Relaxed structures from a DFT study of Mo on Ga's site in Ga3AlP4 (P-43m)

They can include metastable forms and reference structures, such as a clean host or a free molecule. Learned potentials proposed many of the starting structures, and made any amorphous part.

A periodic cell (Al6Ga17MoP24, charge +3), relaxed in r2SCAN with forces of up to 0.16 eV/Å left:
48
Lattice="-5.4595 -5.4595 5.4595 -5.4595 5.4595 5.4595 -5.4595 0 -10.9189" pbc="T T T"
P -6.793 1.396 -6.854
Ga -8.132 -2.653 -5.514
Al -10.881 0.033 -5.494
Al -5.385 -0.021 -5.432
Ga -8.238 2.806 -5.409
P -9.591 -4.052 -4.058
P -12.28 -1.378 -4.076
P -6.804 -1.357 -4.099
P -9.549 1.362 -4.098
Ga -8.125 0.049 -2.783
Mo -10.92 -2.703 -2.723
Ga -2.727 -0.026 -2.731
Ga -10.914 2.738 -2.732
Ga -5.453 2.721 -2.717
P -9.554 -1.373 -1.376
P -4.086 -1.372 -1.365
P -12.283 1.367 -1.362
P -6.813 1.361 -1.354
P -9.548 4.072 -1.361
Al -10.952 0.034 0.036
Al -5.454 -0.019 -0.01
Al -0.07 -0.019 -0.027
Ga -8.175 2.711 0.013
Ga -8.123 -2.788 0.051
P -9.544 -4.085 1.379
P -12.275 -1.359 1.377
P -6.814 -1.355 1.368
P -9.534 1.354 1.366
P -4.113 1.372 1.37
P -6.827 4.086 1.364
Ga -2.769 -0.045 2.65
Ga -5.459 -2.738 2.716
Ga -8.187 -0.017 2.731
Ga -10.886 2.727 2.722
Ga -5.485 2.723 2.733
Ga -13.602 -0.043 2.811
P -6.829 -4.085 4.078
P -9.56 -1.355 4.093
P -4.1 -1.361 4.088
P -12.257 1.375 4.087
P -6.838 1.353 4.095
P -4.117 4.102 4.101
Ga -8.251 -2.789 5.402
Ga -8.2 2.711 5.445
Al -10.923 -0.017 5.468
P -9.561 1.361 6.814
P -6.824 4.071 6.819
Ga -8.251 0.049 8.244

A periodic cell (Al6Ga17MoP24, charge +1, atomic moments summing to 1.7 μB), relaxed in r2SCAN with forces of up to 0.13 eV/Å left:
48
Lattice="-5.4595 -5.4595 5.4595 -5.4595 5.4595 5.4595 -5.4595 0 -10.9189" pbc="T T T"
P -6.84 1.352 -6.811
Ga -8.161 -2.698 -5.485
Al -10.897 0.023 -5.479
Al -5.422 -0.009 -5.447
Ga -8.214 2.761 -5.435
P -9.54 -4.102 -4.101
P -6.81 -1.362 -4.098
P -9.552 1.367 -4.092
Ga -8.152 0.027 -2.76
Mo -10.92 -2.72 -2.725
Ga -2.728 -0.017 -2.731
Ga -10.917 2.737 -2.73
Ga -5.453 2.724 -2.728
P -4.094 -1.369 -1.362
P -9.534 -1.345 -1.352
P -12.282 1.369 -1.366
P -6.818 1.367 -1.361
P -9.547 4.083 -1.36
Ga -8.16 -2.755 0.023
Al -10.936 0.023 0.02
Al -5.458 -0.006 -0.004
Al -0.034 -0.007 -0.011
Ga -8.182 2.721 0.006
P -9.543 -4.093 1.374
P -12.277 -1.364 1.369
P -6.82 -1.362 1.367
P -9.544 1.362 1.37
P -4.101 1.364 1.361
P -6.82 4.089 1.364
Ga -5.461 -2.736 2.727
Ga -8.186 -0.008 2.729
Ga -2.746 -0.021 2.698
Ga -10.907 2.726 2.731
Ga -5.465 2.725 2.727
Ga -13.626 -0.02 2.762
P -6.831 -4.094 4.085
P -9.554 -1.361 4.091
P -4.098 -1.365 4.092
P -12.269 1.365 4.098
P -6.827 1.362 4.09
P -4.107 4.098 4.099
Ga -8.212 -2.754 5.434
Al -10.917 -0.007 5.464
Ga -8.191 2.72 5.452
P -6.84 -1.346 6.813
P -9.556 1.367 6.82
P -6.827 4.083 6.82
Ga -8.222 0.027 8.217

A periodic cell (Al6Ga17MoP24, charge -1), relaxed in r2SCAN with forces of up to 0.14 eV/Å left:
48
Lattice="-5.4595 -5.4595 5.4595 -5.4595 5.4595 5.4595 -5.4595 0 -10.9189" pbc="T T T"
P -6.821 -1.363 -9.551
Ga -8.192 -0.007 -8.169
P -9.56 -1.369 -6.813
P -6.819 1.367 -6.829
Ga -8.184 -2.738 -5.456
Al -10.922 0.004 -5.451
Al -5.464 0 -5.459
Ga -8.192 2.718 -5.46
P -9.556 -4.093 -4.087
P -12.28 -1.371 -4.091
P -6.815 -1.367 -4.092
P -9.554 1.367 -4.089
Mo -10.918 -2.723 -2.732
Ga -5.46 -2.732 -2.724
Ga -8.187 -0.004 -2.725
Ga -2.73 -0.002 -2.731
Ga -10.918 2.726 -2.728
P -9.56 -1.374 -1.368
P -4.095 -1.365 -1.357
P -12.283 1.367 -1.366
P -6.814 1.371 -1.373
P -9.552 4.097 -1.367
Ga -8.18 -2.72 -0.001
Al -16.371 0.001 0
Al -10.909 0.006 -0.006
Al -5.457 0.008 0.004
Ga -8.188 2.729 -0.009
P -9.541 -4.096 1.361
P -12.273 -1.369 1.353
P -6.817 -1.362 1.372
P -9.549 1.371 1.369
P -4.092 1.362 1.361
P -6.82 4.093 1.362
Ga -10.911 -2.729 2.715
Ga -5.464 -2.73 2.744
Ga -13.638 -0.006 2.711
Ga -8.186 -0.001 2.729
Ga -5.452 2.727 2.725
P -6.834 -4.098 4.095
P -9.558 -1.361 4.086
P -12.277 1.36 4.1
P -6.822 1.368 4.092
P -4.097 4.093 4.094
Ga -8.192 -2.718 5.456
Al -10.918 0.005 5.459
Ga -8.185 2.73 5.467
P -9.562 1.375 6.829
Ga -8.19 0.001 8.181

A periodic cell (Al6Ga17MoP24, charge -1, atomic moments summing to 1.4 μB), relaxed in r2SCAN with forces of up to 0.11 eV/Å left:
48
Lattice="-5.4595 -5.4595 5.4595 -5.4595 5.4595 5.4595 -5.4595 0 -10.9189" pbc="T T T"
P -6.821 -1.345 -9.547
P -6.911 1.352 -6.737
Al -10.913 -5.439 -5.46
Ga -8.146 -2.728 -5.5
Al -10.914 -0.015 -5.439
Al -5.46 0.007 -5.448
Ga -8.234 2.739 -5.416
P -9.497 -4.064 -4.148
P -12.24 -1.4 -4.071
P -6.818 -1.366 -4.096
P -9.573 1.359 -4.067
Mo -10.938 -2.845 -2.703
Ga -8.188 -0.009 -2.716
Ga -2.729 -0.002 -2.731
Ga -10.918 2.731 -2.727
P -15.016 -1.355 -1.359
P -9.575 -1.396 -1.4
P -4.098 -1.367 -1.364
P -12.261 1.356 -1.391
P -6.813 1.382 -1.373
P -9.553 4.118 -1.373
Ga -8.185 -2.711 -0.01
Al -10.913 -0.018 -0.027
Al -5.46 0.012 -0.002
Ga -8.188 2.742 -0.014
P -9.538 -4.091 1.362
P -12.273 -1.367 1.359
P -6.82 -1.357 1.366
P -9.55 1.366 1.351
P -4.097 1.369 1.36
P -6.818 4.094 1.363
Ga -10.905 -2.725 2.721
Ga -5.465 -2.735 2.734
Ga -13.631 0.012 2.703
Ga -8.184 0.013 2.726
Ga -2.752 -0.002 2.749
Ga -10.92 2.723 2.725
Ga -5.453 2.73 2.735
P -6.838 -4.093 4.094
P -9.549 -1.352 4.091
P -4.105 -1.375 4.1
P -12.274 1.364 4.102
P -6.818 1.367 4.103
Ga -8.183 -2.707 5.465
Al -10.913 0.009 5.461
Ga -8.182 2.74 5.467
P -9.552 1.376 6.826
Ga -8.173 -0.015 8.165

A periodic cell (Al6Ga17MoP24, charge -3), relaxed in r2SCAN with forces of up to 0.16 eV/Å left:
48
Lattice="-5.4595 -5.4595 5.4595 -5.4595 5.4595 5.4595 -5.4595 0 -10.9189" pbc="T T T"
P -6.983 1.256 -6.704
Ga -8.19 -2.764 -5.466
Al -5.475 -0.015 -5.451
Al -10.897 -5.424 -5.45
Al -10.929 -0.019 -5.431
Ga -8.224 2.758 -5.449
P -9.586 -4.02 -4.079
P -6.831 -1.382 -4.095
P -9.575 1.371 -4.078
P -12.181 -1.434 -4.047
Ga -8.226 -0.031 -2.711
Ga -2.737 0.001 -2.746
Ga -10.932 2.721 -2.725
Mo -11.05 -2.904 -2.625
P -9.631 -1.454 -1.47
P -4.105 -1.373 -1.373
P -12.279 1.345 -1.394
P -6.812 1.381 -1.393
P -9.558 4.114 -1.379
Ga -8.215 -2.684 -0.059
Al -10.891 -0.042 -0.073
Al -5.461 0.02 -0.016
Ga -8.194 2.734 -0.033
P -9.545 -4.098 1.335
P -12.271 -1.366 1.34
P -6.823 -1.357 1.349
P -9.563 1.362 1.335
P -4.093 1.362 1.347
P -6.817 4.091 1.343
P -1.372 -1.353 1.358
Ga -10.907 -2.736 2.699
Ga -5.478 -2.747 2.728
Ga -13.661 0.024 2.661
Ga -8.184 0.028 2.704
Ga -2.783 -0.043 2.727
Ga -10.938 2.708 2.719
Ga -5.452 2.721 2.718
P -6.853 -4.098 4.091
P -9.547 -1.353 4.07
P -4.131 -1.399 4.104
P -12.29 1.352 4.095
P -6.815 1.364 4.081
Al -10.916 0.012 5.438
Ga -8.184 2.731 5.449
Ga -8.16 -2.673 5.479
P -9.561 1.371 6.811
Ga -8.155 -0.041 8.127
P -9.572 -1.35 9.545

A periodic cell (Al6Ga17MoP24, charge -3, atomic moments summing to 0.9 μB), relaxed in r2SCAN:
48
Lattice="-5.4595 -5.4595 5.4595 -5.4595 5.4595 5.4595 -5.4595 0 -10.9189" pbc="T T T"
P -6.824 -1.338 -9.536
Ga -8.211 0.012 -8.143
P -9.555 -1.394 -6.799
P -6.865 1.37 -6.786
P -9.563 4.088 -6.808
Ga -8.155 -2.782 -5.471
Al -5.476 0.02 -5.463
Al -10.897 -5.426 -5.44
Al -10.934 -0.037 -5.434
Ga -8.217 2.689 -5.444
P -9.538 -4.046 -4.102
P -12.271 -1.424 -4.098
P -6.81 -1.382 -4.103
P -9.574 1.335 -4.068
Mo -10.943 -2.777 -2.714
Ga -8.195 -0.042 -2.703
Ga -2.73 0 -2.73
Ga -10.917 2.715 -2.729
P -6.821 -4.097 -1.353
P -9.56 -1.434 -1.382
P -4.106 -1.352 -1.356
P -12.253 1.331 -1.393
P -6.813 1.389 -1.379
P -9.553 4.121 -1.378
Ga -8.174 -2.696 0.002
Al -10.884 -0.039 -0.031
Al -5.464 0.024 0.006
Ga -8.188 2.76 -0.02
P -12.28 -1.382 1.339
P -9.549 1.378 1.348
P -9.536 -4.095 1.357
P -6.804 -1.336 1.394
P -4.09 1.368 1.355
P -6.812 4.111 1.359
Ga -10.908 -2.717 2.704
Ga -13.637 0.023 2.678
Ga -8.181 0.035 2.73
Ga -10.923 2.722 2.733
Ga -5.448 2.732 2.727
Ga -5.464 -2.726 2.751
P -6.838 -4.098 4.099
P -9.568 -1.334 4.065
P -6.812 1.382 4.109
Ga -8.195 -2.698 5.447
Al -10.91 0.021 5.453
Ga -8.179 2.759 5.473
P -9.554 1.386 6.831
Ga -8.174 -0.038 8.157

A periodic cell (Al6Ga17MoP24, charge -2, atomic moments summing to 0.5 μB), relaxed in r2SCAN with forces of up to 0.11 eV/Å left:
48
Lattice="-5.4595 -5.4595 5.4595 -5.4595 5.4595 5.4595 -5.4595 0 -10.9189" pbc="T T T"
P -6.82 -1.347 -9.545
Ga -8.207 -0.005 -8.159
P -9.566 -1.378 -6.808
P -6.883 1.353 -6.767
Al -10.896 -5.442 -5.453
Ga -8.166 -2.746 -5.475
Al -5.476 0.002 -5.452
Al -10.924 -0.017 -5.429
Ga -8.213 2.729 -5.439
P -9.528 -4.061 -4.114
P -12.236 -1.404 -4.066
P -6.821 -1.372 -4.092
P -9.564 1.359 -4.071
Mo -10.945 -2.817 -2.705
Ga -8.197 -0.019 -2.708
Ga -2.73 0.005 -2.73
Ga -10.917 2.724 -2.727
P -9.586 -1.408 -1.412
P -4.097 -1.364 -1.359
P -12.266 1.355 -1.388
P -6.81 1.386 -1.376
P -9.553 4.114 -1.372
Ga -8.192 -2.698 -0.021
Al -10.896 -0.019 -0.038
Al -5.46 0.018 0
Ga -8.189 2.741 -0.015
P -12.269 -1.367 1.349
P -9.538 -4.094 1.354
P -6.819 -1.356 1.369
P -9.554 1.371 1.357
P -4.093 1.364 1.359
P -6.817 4.099 1.36
Ga -10.903 -2.724 2.712
Ga -5.467 -2.732 2.743
Ga -13.637 0.01 2.691
Ga -8.182 0.021 2.726
Ga -10.923 2.724 2.731
Ga -5.449 2.73 2.727
P -6.839 -4.094 4.102
P -9.55 -1.351 4.085
P -12.276 1.361 4.103
P -6.812 1.372 4.098
Ga -8.179 -2.694 5.472
Al -10.912 0.015 5.459
Ga -8.179 2.74 5.469
P -9.555 1.381 6.83
Ga -8.168 -0.022 8.159
P -9.557 -1.361 9.557

A periodic cell (Al6Ga17MoP24, charge -2, atomic moments summing to 2 μB), relaxed in r2SCAN:
48
Lattice="-5.4595 -5.4595 5.4595 -5.4595 5.4595 5.4595 -5.4595 0 -10.9189" pbc="T T T"
P -6.824 -1.339 -9.536
Ga -8.206 0.016 -8.144
P -9.549 -1.391 -6.804
P -6.873 1.378 -6.778
P -9.568 4.092 -6.808
Ga -8.147 -2.773 -5.483
Al -5.467 0.03 -5.468
Al -10.913 -5.425 -5.443
Al -10.924 -0.045 -5.434
Ga -8.23 2.696 -5.436
P -9.536 -4.045 -4.129
P -6.808 -1.375 -4.112
P -9.577 1.331 -4.064
Mo -10.924 -2.741 -2.702
Ga -8.178 -0.032 -2.708
Ga -2.731 -0.008 -2.731
Ga -10.918 2.719 -2.729
P -4.102 -1.363 -1.357
P -12.255 1.328 -1.399
P -6.807 1.388 -1.377
P -9.554 4.124 -1.38
P -9.502 -1.402 -1.329
Ga -8.144 -2.71 0.029
Al -10.902 -0.039 -0.026
Al -5.463 0.018 0.008
Ga -8.189 2.752 -0.025
P -12.293 -1.375 1.344
P -9.551 1.376 1.345
P -9.532 -4.094 1.362
P -6.793 -1.342 1.407
P -4.096 1.369 1.36
P -6.815 4.1 1.358
Ga -10.915 -2.717 2.697
Ga -13.648 0.033 2.679
Ga -8.185 0.032 2.729
Ga -10.921 2.725 2.725
Ga -5.455 2.729 2.735
Ga -5.458 -2.733 2.758
P -6.845 -4.1 4.094
P -9.575 -1.34 4.055
P -12.277 1.365 4.101
P -6.815 1.373 4.115
Ga -8.22 -2.711 5.429
Al -10.912 0.014 5.451
Ga -8.181 2.748 5.479
P -6.841 -1.427 6.788
P -9.558 1.377 6.832
Ga -8.179 -0.045 8.154

A periodic cell (Al6Ga17MoP24, atomic moments summing to 0.8 μB), relaxed in r2SCAN with forces of up to 0.13 eV/Å left:
48
Lattice="-5.4595 -5.4595 5.4595 -5.4595 5.4595 5.4595 -5.4595 0 -10.9189" pbc="T T T"
P -6.824 1.355 -6.824
P -9.553 4.094 -6.822
Ga -8.165 -2.723 -5.477
Al -10.898 0.006 -5.466
Al -5.429 -0.005 -5.46
Ga -8.195 2.731 -5.451
P -9.538 -4.099 -4.101
P -6.806 -1.363 -4.105
P -9.548 1.363 -4.092
Mo -10.912 -2.728 -2.731
Ga -8.157 0.013 -2.741
Ga -2.723 -0.013 -2.734
Ga -10.912 2.73 -2.733
P -9.535 -1.36 -1.37
P -4.091 -1.372 -1.368
P -12.275 1.362 -1.373
P -6.804 1.371 -1.371
P -9.54 4.086 -1.368
Ga -8.165 -2.74 0.003
Al -10.921 0.006 -0.001
Al -5.453 -0.004 -0.005
Ga -8.177 2.722 -0.003
P -9.533 -4.098 1.363
P -12.268 -1.373 1.356
P -6.815 -1.367 1.365
P -9.539 1.358 1.362
P -4.092 1.356 1.36
P -6.812 4.087 1.362
Ga -10.901 -2.734 2.718
Ga -5.461 -2.738 2.731
Ga -13.629 -0.017 2.723
Ga -8.181 -0.01 2.727
Ga -2.733 -0.018 2.728
Ga -10.91 2.722 2.724
Ga -5.451 2.722 2.728
P -6.827 -4.102 4.09
P -9.547 -1.367 4.089
P -4.096 -1.374 4.094
P -12.269 1.356 4.092
P -6.819 1.358 4.091
Ga -8.195 -2.741 5.447
Al -10.911 -0.003 5.457
Ga -8.186 2.721 5.455
Al -5.47 5.453 5.454
P -6.824 -1.363 6.82
P -9.556 1.369 6.822
P -6.822 4.085 6.82
Ga -8.199 0.009 8.188

A periodic cell (Al6Ga17MoP24, atomic moments summing to 2.3 μB), relaxed in r2SCAN:
48
Lattice="-5.4595 -5.4595 5.4595 -5.4595 5.4595 5.4595 -5.4595 0 -10.9189" pbc="T T T"
P -6.81 -1.351 -9.556
P -6.919 1.352 -6.726
Ga -8.12 -2.718 -5.526
Al -10.9 -0.006 -5.46
Al -5.448 0.003 -5.444
Ga -8.24 2.746 -5.403
P -9.46 -4.08 -4.184
P -12.26 -1.379 -4.094
P -6.81 -1.372 -4.1
P -9.568 1.355 -4.07
Mo -10.923 -2.85 -2.72
Ga -8.172 -0.006 -2.739
Ga -2.723 -0.012 -2.734
Ga -10.91 2.733 -2.733
P -9.552 -1.38 -1.382
P -4.089 -1.371 -1.367
P -12.25 1.352 -1.399
P -6.816 1.368 -1.372
P -9.548 4.111 -1.372
Ga -8.173 -2.738 0.002
Al -10.914 -0.008 -0.01
Al -5.454 0.001 -0.009
Ga -8.183 2.734 -0.011
P -9.538 -4.094 1.369
P -12.272 -1.368 1.363
P -6.814 -1.361 1.359
P -9.542 1.362 1.354
P -4.094 1.362 1.358
P -6.813 4.09 1.359
Ga -10.907 -2.731 2.727
Ga -5.455 -2.738 2.724
Ga -13.622 0.004 2.725
Ga -8.178 0.002 2.723
Ga -2.741 -0.009 2.724
Ga -10.909 2.722 2.723
Ga -5.454 2.724 2.728
P -6.827 -4.095 4.082
P -9.543 -1.357 4.091
P -4.091 -1.376 4.089
P -12.265 1.363 4.098
P -6.815 1.361 4.095
P -4.094 4.093 4.095
Al -5.454 -5.448 5.442
Ga -8.19 -2.738 5.448
Al -10.907 0 5.461
Ga -8.175 2.733 5.458
P -9.541 1.367 6.82
Ga -8.186 -0.008 8.186

A periodic cell (Al6Ga17MoP24, charge +2, atomic moments summing to 0.9 μB), relaxed in r2SCAN with forces of up to 0.16 eV/Å left:
48
Lattice="-5.4595 -5.4595 5.4595 -5.4595 5.4595 5.4595 -5.4595 0 -10.9189" pbc="T T T"
P -6.806 1.34 -6.86
Ga -8.147 -2.681 -5.504
Al -5.397 -0.017 -5.443
Ga -8.21 2.782 -5.427
P -9.564 -4.112 -4.058
P -12.282 -1.352 -4.071
P -6.803 -1.366 -4.105
P -9.543 1.359 -4.106
Ga -8.129 0.036 -2.778
Mo -10.913 -2.717 -2.725
Ga -2.722 -0.022 -2.736
Ga -10.911 2.739 -2.736
Ga -5.443 2.721 -2.72
P -4.084 -1.372 -1.37
P -9.533 -1.349 -1.391
P -12.278 1.358 -1.363
P -6.811 1.364 -1.367
P -9.539 4.074 -1.363
Ga -8.135 -2.785 0.032
Al -10.932 0.019 0.026
Al -5.451 -0.011 -0.017
Al -0.047 -0.013 -0.025
Ga -8.169 2.716 0.007
P -9.539 -4.093 1.376
P -12.264 -1.367 1.374
P -6.818 -1.356 1.356
P -9.529 1.355 1.361
P -4.104 1.361 1.363
P -6.815 4.084 1.364
Ga -5.463 -2.739 2.711
Ga -8.182 -0.014 2.728
Ga -2.754 -0.039 2.673
Ga -10.888 2.725 2.717
Ga -5.466 2.721 2.731
Ga -13.606 -0.033 2.783
P -6.825 -4.094 4.073
P -9.547 -1.358 4.097
P -4.101 -1.374 4.082
P -12.25 1.366 4.086
P -6.827 1.354 4.09
P -4.103 4.097 4.099
Ga -8.224 -2.783 5.417
Al -5.427 0.018 5.426
Ga -8.193 2.714 5.443
Al -10.912 -0.011 5.469
P -9.553 1.365 6.817
P -6.822 4.075 6.812
Ga -8.234 0.034 8.225

A periodic cell (Al12Ga35MoP48, charge +1, atomic moments summing to 1.7 μB), relaxed in r2SCAN:
96
Lattice="5.4595 10.9189 5.4595 5.4595 5.4595 -10.9189 -5.4595 10.9189 -5.4595" pbc="T T T"
Ga 2.755 16.364 -13.62
P 4.096 12.28 -12.279
P 1.366 15.009 -12.284
Ga 2.737 13.648 -10.912
Al 0.023 16.369 -10.903
Ga 2.755 19.091 -10.897
P 1.363 12.283 -9.557
P -1.368 15.019 -9.557
P 4.096 15.02 -9.554
P 4.097 20.484 -9.553
P 4.101 9.552 -9.538
P 1.366 17.75 -9.549
Mo 5.467 8.169 -8.181
Ga 2.714 10.947 -8.159
Ga 0.002 13.66 -8.187
Ga 5.462 13.659 -8.187
Ga 2.736 16.381 -8.184
Ga 5.46 19.106 -8.188
Ga 2.73 21.842 -8.187
Ga 5.458 24.562 -8.189
P 4.078 6.824 -6.812
P 1.354 9.565 -6.828
P 6.83 9.563 -6.83
P -1.366 12.286 -6.827
P 4.098 12.299 -6.819
P 1.366 15.021 -6.825
P 6.824 15.022 -6.825
P 4.093 17.751 -6.822
P 1.366 20.48 -6.827
P 6.824 20.482 -6.824
P 4.094 23.208 -6.821
Ga 2.728 2.731 -5.458
Ga -2.731 8.191 -5.462
Al -0.003 10.929 -5.452
Ga 8.183 13.648 -5.467
Ga -2.707 13.686 -5.487
Ga 2.728 13.659 -5.454
Al 0.008 16.389 -5.461
Al 5.453 16.379 -5.464
Al 10.896 16.369 -5.473
Ga 2.729 19.115 -5.459
Ga 8.173 19.092 -5.477
Al 5.455 21.837 -5.458
Ga 2.704 8.226 -5.437
Al 5.439 10.933 -5.447
P 1.36 6.826 -4.101
P -1.365 9.555 -4.096
P 4.092 9.562 -4.088
P -4.076 12.285 -4.106
P 1.362 12.292 -4.097
P 6.824 12.286 -4.099
P -1.357 15.022 -4.096
P 4.093 15.023 -4.094
P 9.552 15.01 -4.097
P 1.368 17.75 -4.096
P 6.813 17.752 -4.099
P 4.092 20.481 -4.093
Ga 8.167 16.364 -2.757
Ga 0.001 2.734 -2.737
Ga -2.732 5.463 -2.732
Ga 2.736 5.471 -2.733
Ga 0.005 8.195 -2.725
Ga 5.461 8.195 -2.725
Ga 2.727 10.932 -2.725
Ga 5.452 13.649 -2.733
Ga 0.007 13.655 -2.728
Ga 2.73 16.385 -2.727
Ga 0.001 19.112 -2.735
Ga 5.45 19.113 -2.73
Ga 2.725 21.842 -2.732
P 1.363 4.105 -1.376
P 4.097 6.83 -1.365
P 1.367 9.562 -1.366
P -1.351 12.288 -1.361
P 4.097 12.288 -1.36
P 1.367 15.02 -1.367
P 6.825 15.016 -1.369
P -1.359 17.747 -1.36
P 4.097 17.749 -1.363
P 1.363 20.48 -1.363
Al 0.025 5.475 -0.006
Ga 2.736 8.199 -0.004
Al 0.01 10.92 0.009
Al 5.462 10.92 -0.001
Ga 2.732 13.655 -0.001
Al 0.006 16.377 -0.001
Al 5.455 16.378 -0.005
P 1.366 6.84 1.362
P 4.095 9.561 1.365
P 1.368 12.294 1.363
P 6.821 12.288 1.362
P 4.093 15.021 1.365
P 1.364 17.75 1.361
Ga 2.752 5.488 2.703
Ga 2.727 10.921 2.725
P 4.096 12.29 4.088

A periodic cell (Al12Ga35MoP48, charge -1), relaxed in r2SCAN:
96
Lattice="5.4595 10.9189 5.4595 5.4595 5.4595 -10.9189 -5.4595 10.9189 -5.4595" pbc="T T T"
P 1.348 17.76 -14.993
Ga 2.731 10.923 -13.646
Ga 0.001 13.658 -13.647
Ga 2.734 21.832 -13.637
P 1.367 15.021 -12.284
Ga 2.727 8.199 -10.918
Al 0.002 10.919 -10.918
Al 5.454 10.908 -10.914
Ga 2.725 13.648 -10.924
Al -0.014 16.38 -10.926
Ga 2.733 19.12 -10.92
P 1.359 12.291 -9.558
P 4.092 15.015 -9.555
P 1.362 17.744 -9.562
P 6.821 17.742 -9.555
P 4.099 9.541 -9.545
P -1.367 15.015 -9.549
P 4.1 20.482 -9.549
Ga 2.734 5.466 -8.169
Ga 0.007 8.188 -8.188
Mo 5.461 8.197 -8.19
Ga -2.722 10.924 -8.187
Ga 2.725 10.916 -8.2
Ga -0.002 13.647 -8.193
Ga 5.458 13.642 -8.19
Ga 2.724 16.383 -8.195
Ga 5.459 19.11 -8.188
Ga 2.729 21.844 -8.189
P 4.118 6.843 -6.841
P 6.819 9.544 -6.834
P 1.365 9.555 -6.825
P -1.351 12.283 -6.827
P 4.093 12.281 -6.823
P 1.365 15.014 -6.83
P 6.823 15.015 -6.827
P 4.097 17.739 -6.825
P 9.557 17.74 -6.818
P 1.363 20.473 -6.828
P 6.817 20.48 -6.831
P 4.097 23.206 -6.822
Ga 2.729 2.732 -5.455
Al 0 5.457 -5.45
Ga -2.726 8.191 -5.459
Ga 2.729 8.168 -5.467
Al 0.005 10.909 -5.465
Al 5.467 10.908 -5.464
Ga -2.731 13.628 -5.454
Ga 2.73 13.643 -5.465
Ga 8.196 13.654 -5.455
Al -0.002 16.369 -5.459
Al 5.464 16.378 -5.454
Ga 2.732 19.106 -5.462
Al -5.444 10.921 -5.448
P 1.358 6.822 -4.084
P -1.356 9.55 -4.098
P 4.089 9.554 -4.099
P 1.362 12.283 -4.099
P 6.819 12.288 -4.098
P -1.364 15.015 -4.1
P 4.091 15.013 -4.096
P 9.552 15.02 -4.093
P 1.362 17.744 -4.101
P 6.822 17.742 -4.097
P 4.094 20.473 -4.096
Ga 0 2.728 -2.721
Ga 2.724 5.454 -2.723
Ga -0.002 8.184 -2.728
Ga 5.455 8.186 -2.737
Ga -2.729 10.925 -2.747
Ga 2.73 10.913 -2.734
Ga -0.006 13.646 -2.732
Ga 5.459 13.647 -2.726
Ga 2.731 16.38 -2.731
Ga 0.006 19.111 -2.729
P 1.366 4.093 -1.362
P -1.361 6.824 -1.361
P 4.096 6.823 -1.362
P 1.362 9.554 -1.365
P -1.361 12.283 -1.361
P 4.093 12.281 -1.364
P 1.363 15.017 -1.367
P 6.815 15.011 -1.36
P 4.098 17.742 -1.363
P -1.357 17.752 -1.364
P 1.369 20.476 -1.371
Ga 2.725 8.183 0.002
Al -0.003 10.918 -0.003
Al 5.46 10.916 0
Ga 2.727 13.647 0
Al 0 16.381 0.001
P 1.365 6.822 1.362
P 4.094 9.555 1.363
P 6.821 12.283 1.364
P 4.091 15.011 1.366
P 1.363 17.748 1.364
Ga 2.735 10.923 2.735

A periodic cell (Al12Ga35MoP48, atomic moments summing to 0.8 μB), relaxed in r2SCAN with forces of up to 0.13 eV/Å left:
96
Lattice="5.4595 10.9189 5.4595 5.4595 5.4595 -10.9189 -5.4595 10.9189 -5.4595" pbc="T T T"
P 1.368 17.755 -15.002
Ga 2.731 10.921 -13.643
Ga 0.002 13.654 -13.646
P 4.1 12.276 -12.268
P 1.368 15.024 -12.285
Al 5.456 5.462 -10.915
Al -0.004 10.919 -10.915
Ga 2.726 13.649 -10.92
Al 0.004 16.382 -10.921
Ga 2.743 19.111 -10.91
P 1.36 12.288 -9.556
P -1.371 15.024 -9.557
P 4.092 15.018 -9.559
P 1.362 17.749 -9.561
P 4.103 20.483 -9.554
P 6.824 23.206 -9.552
P 4.105 9.543 -9.542
Ga 0 8.191 -8.188
Mo 5.47 8.186 -8.188
Ga -2.726 10.931 -8.187
Ga 2.725 10.928 -8.19
Ga 0.002 13.662 -8.196
Ga 5.46 13.654 -8.191
Ga 2.73 16.385 -8.193
Ga 5.46 19.108 -8.189
Ga 2.729 21.84 -8.193
P 4.101 6.842 -6.838
P 1.363 9.562 -6.828
P 6.825 9.55 -6.831
P -1.351 12.293 -6.828
P 4.098 12.288 -6.827
P 1.369 15.021 -6.828
P 6.827 15.018 -6.826
P 4.098 17.742 -6.823
P 9.556 17.747 -6.818
P 1.365 20.476 -6.827
P 6.815 20.481 -6.826
P 4.097 23.203 -6.826
Ga 2.731 2.734 -5.465
Ga -2.725 8.192 -5.453
Ga 2.718 8.191 -5.458
Al 0.006 10.921 -5.462
Al 5.447 10.915 -5.461
Ga -2.719 13.652 -5.468
Ga 2.732 13.65 -5.464
Ga 8.195 13.652 -5.46
Al 0.005 16.379 -5.46
Al 5.462 16.378 -5.458
Ga 2.732 19.109 -5.461
Ga 8.18 19.113 -5.466
P 1.357 6.825 -4.093
P -1.349 9.553 -4.097
P 4.092 9.551 -4.097
P 1.367 12.287 -4.1
P 6.821 12.282 -4.108
P -1.362 15.02 -4.099
P 4.094 15.016 -4.096
P 9.554 15.021 -4.092
P 1.364 17.749 -4.096
P 6.821 17.748 -4.098
P 4.091 20.476 -4.091
Ga -0.001 2.73 -2.73
Ga 2.726 5.465 -2.728
Ga -0.001 8.184 -2.723
Ga 5.458 8.188 -2.73
Ga -2.715 10.916 -2.733
Ga 2.729 10.918 -2.733
Ga 0 13.649 -2.734
Ga 5.454 13.641 -2.734
Ga -2.718 16.389 -2.731
Ga 2.731 16.382 -2.73
Ga 8.181 16.378 -2.727
Ga 0.005 19.119 -2.728
P 1.368 4.092 -1.369
P 4.096 6.825 -1.361
P 1.363 9.557 -1.367
P -1.359 12.288 -1.362
P 4.093 12.28 -1.364
P 1.365 15.015 -1.369
P 6.814 15.011 -1.371
P 4.096 17.746 -1.362
P -1.354 17.75 -1.365
P 1.372 20.483 -1.361
Al 0.019 5.455 0.003
Ga 2.727 8.191 -0.002
Al 0.001 10.919 -0.002
Al 5.462 10.92 0.001
Ga 2.73 13.649 0
Al 0.008 16.381 -0.002
Al 5.458 16.377 0
P 1.366 6.829 1.365
P 4.093 9.558 1.362
P 1.363 12.285 1.362
P 6.825 12.29 1.361
P 4.093 15.017 1.365
Ga 2.733 10.926 2.731
